HISS+SOC gives Pb4SSe2Te (No. 115) a calculated smallest direct gap of 0.750 eV and a hole mass (harmonic mean over directions) of 0.373 m_e. HSE12s+SOC predicts that Rb3TeO3F3 (No. 146) has a calculated smallest direct gap of 5.053 eV. hybrid DFT (HSE06) predicts that Ba2SrO3 (No. 63) has a calculated smallest direct gap of 4.067 eV. GLLB-SC predicts that NaAgYInI6 (No. 146) (ε_biax = -2% in the (0001) plane) has a calculated smallest direct gap of 4.044 eV. vdW-DF-C09 predicts that AlNbO4 (Pnc2) has a calculated smallest direct gap of 3.257 eV. HISS predicts that Ba2GeO4 (No. 139) (uniaxial strain ∥ [001]: +2%, transverse dimensions constant) has a calculated smallest direct gap of 5.528 eV, an energy relative to the unstrained cell of 2.747 meV/atom and a uniaxial stress, positive in tension of 2.827 GPa. revM11 gives P2Se (No. 11) (+1.5% equibiaxial strain in (001), other strain components zero) a calculated smallest direct gap of 4.493 eV. HLE17 gives Ba4GeS5 (No. 79) (under 2 GPa) a calculated smallest direct gap of 3.202 eV.